First-principles data

Calculations on WMoO6 (tungsten molybdenum oxide) (Cmm2) with MACE-MPA-0 (machine-learned potential) yield a lowest optical phonon frequency at Γ (imaginary shown as negative) of 26.39 cm^-1. With MS2, we obtain for an atomically thin sheet of HfSiTe (biaxial in-plane strain ε = +0.5%) (remark: doubtful) a N(E) within ~0.2 eV of EF of 0.299 states/eV per atom. Calculations on AgCu2Br3 (silver copper bromide) (I-4m2) with GFN1-xTB (tight binding) yield a calculated direct band gap of 2.013 eV. With RPBE, we obtain for Cu2MnSnTe4 (copper manganese tin telluride) (I-42m) a N(E) within ~0.2 eV of EF of 0.260 states/eV per atom, a spin polarization P close to the Fermi level of -0.66 % and a largest single-site spin moment (m_max) of 3.876 μ_B. With r2SCAN+rVV10, we obtain for ZrMoO4 (zirconium molybdenum oxide) (P2_1) (+3% [001] uniaxial strain) a N(E) within ~0.4 eV of EF of 0.337 states/eV per atom. With SevenNet-l3i5 (machine-learned potential), we obtain for AuAg2PdIn intermetallic (R3m) an E_form of -0.10 eV atom⁻¹. Calculations on TaOSe (Cmmm) with PBE yield an E_form of -1.46 eV atom⁻¹. With PBEsol, we obtain for an atomically thin sheet of SnSSe (remark: doubtful) an EA of 5.39 eV. With PBE, we obtain for MoLa2N2O2 (P-6m2) (under 5 GPa) a lattice parameter a of 3.484 Å, a lattice constant c of 9.905 Å, a ρ of 6.917 g/cm³, a mean nearest-neighbour distance of 2.214 Å, a shortest O–X distance (X in the first shell) of 2.076 Å and a longest O bond length in the first coordination shell of 2.076 Å. Calculations on WMo3Te8 (tungsten molybdenum telluride) (Pm) (-1% equibiaxial strain in (001)) with PBE+D3(BJ) yield a volume of 24.0 Å³/atom. With WC, we obtain for Fe3Co2Mn intermetallic (P-3m1) a magnetic moment of 2.06 Bohr magnetons per atom. With PBE0, we obtain for In2Tl2IClBr2 (P4mm) a calculated VBM–CBM gap of 2.82 eV.